Simulation summary

Task: estimate the r²SCAN+rVV10 result for a 6-atom Pt cluster on bare rutile TiO2(110) (lowest heaped or upright form) (remark: depends on the slab's thickness).
Answer: shortest Pt-Pt distance within the cluster 2.52 Å, shortest distance to a surface O atom 2.03 Å, net Bader charge on the cluster 0.36 e, net Hirshfeld spin moment on the cluster 0.0 μB and adhesion energy against the free cluster frozen in this shape (positive if bound) 7.22 eV

Task: estimate the GGA-PBEsol result for a supported Pt_5 cluster on the θ-TaN(0001) surface with a complete NH layer in the next N positions (most stable 3D or vertical isomer) (remark: an idealized termination).
Answer: shortest Pt-Pt distance within the cluster 2.43 Å, shortest distance to a surface N atom 2.12 Å, net Bader charge on the cluster -0.06 e, net Hirshfeld spin moment on the cluster 0.9 μB and adhesion energy against the free cluster frozen in this shape (positive if bound) 4.16 eV